Calculated properties

Compound; Symmetry; System; Theory; Remark; ω_max(Γ) [1/cm]
Y2H2SeS3; Pm; under uniaxial strain of +1.5% in the [010] direction; PET-OMat-S+D3(BJ) (machine-learned potential); without LO-TO splitting; 2582
PdAg8; I4/mmm; -; r2SCAN meta-GGA; without LO-TO splitting; 154
Sr3Sb2O8; R-3m; -; r2SCAN meta-GGA; without LO-TO splitting; 815
Ba2LaRuO6; R-3; -; GGA-PBEsol; "not the ground state; without LO-TO splitting"; 730
CaMgNb2B8; Immm; -; PET-OMat-S (machine-learned potential); without LO-TO splitting; 815
GdAgGa2Al; I-4m2; -; PET-OMat-S (machine-learned potential); without LO-TO splitting; 253
CuPS3; P42/mnm; +1.2% uniaxial strain along [001]; r2SCAN meta-GGA; without LO-TO splitting; 568
MgTa2O6 (magnesium ditantalate); Amm2; -; GGA-PBEsol; without LO-TO splitting; 963
Ti2MoS5Se; P3m1; -; GFN1-xTB (tight binding); "doubtful: it relaxed to a cell whose proportions differ from the given one's by over 8%; without LO-TO splitting"; 335
LuGa3Al2P6; P3m1; -; r2SCAN meta-GGA; without LO-TO splitting; 458
Hf5ZrGa2N2; Amm2; -; PET-MAD-S 1.6 (machine-learned potential); without LO-TO splitting; 518
Mg2LuZn4; I4/mmm; -; GGA-PBEsol; without LO-TO splitting; 405
LaAgCdP2; P3m1; -; GGA-PBEsol; without LO-TO splitting; 282
Ti3Cu4; I4/mmm; -1% biaxial strain in the (001) plane; r2SCAN meta-GGA; without LO-TO splitting; 326
rock-salt chromium monocarbide; -; -; optB88-vdW; without LO-TO splitting; 469
Ta2V2CN; Pm; -; GGA-PBEsol; without LO-TO splitting; 703